Computed values

crystal, space group, system, method, remark, result
Pb3Sn2S5, "C2/m, monoclinic", "(100) face, film thickness 10.6 Å", HSE06 hybrid DFT, -, surface energy γ 0.4 J m-2
SnB2O3F2, P31m, "sheet, 1 layer", mBEEF, doubtful: it includes the strain energy of another functional's geometry, enthalpy of formation -2.4 eV/atom
Y2Sc3SiTe5, "C2/m, monoclinic", -, HSE06 hybrid DFT, doubtful: it includes the strain energy of another functional's geometry, "energy of mixing ΔE_mix (reference states: Sc5SiTe5 and Y5SiTe5, both in space group C2/m) 21.37 meV per atom"
InBi, P4/nmm, "Zr substituting for In, 1 in 16", GGA-PBEsol, -, substitutional energy 0.1 eV
La2PtPd3Al4, P-4m2, "Si substituting for Al (site 2 of 3), 1 in 16", GGA-PBEsol, -, density of states within about 0.4 eV of the Fermi energy 0.707 states/eV per atom
Ir2CoPt, "R3m, rhombohedral", "(11-20) face, film thickness 6.7 Å", GGA-PBEsol, -, density of states within about 0.2 eV of the Fermi energy 1.437 states/eV per atom; spin polarization ratio near the Fermi energy -15.71 %; largest local magnetic moment (spin contribution) 1.904 μ_B
TaW3MoN5, P3m1, "Cl substituting for N (site 1 of 5), 1 in 20", GGA-PBEsol, -, density of states within about 0.4 eV of the Fermi energy 0.453 states/eV per atom
In2AlAs3, Pm, "Fe substituting for Al (site 1 of 2), 1 in 4", HSE06 hybrid DFT, -, computed widest band gap in the vicinity of the Fermi level 0.617 eV; computed occupied-unoccupied gap 0.617 eV; net spin magnetization integrated over the cell 5 μ_B; largest local magnetic moment (spin contribution) 3.842 μ_B
Rb3CrH6, "Fm-3m, cubic", "Sr incorporated on the Rb sublattice (SrRb) (12-fold site), sublattice concentration 1/12", HSE06 hybrid DFT, "doubtful: the k-mesh, or the interpolation on it, may be too coarse", computed widest band gap in the vicinity of the Fermi level 3.864 eV
LaIrAl, -, "(010) film, about 8 Å thick (on the ordered crystal's own axes), with Sb for the outermost Al", r2SCAN meta-GGA, -, work function Φ 3.4 eV
ScPdGa4, "P21/m, monoclinic", "Pb incorporated on the Ga sublattice (PbGa) (10-fold site), sublattice concentration 1/16", PET-OMAD-S (machine-learned potential), -, substitutional energy 0.8 eV
RbSe, "P-62m, hexagonal", -, vdW-DF2, -, volume 42 Å³/atom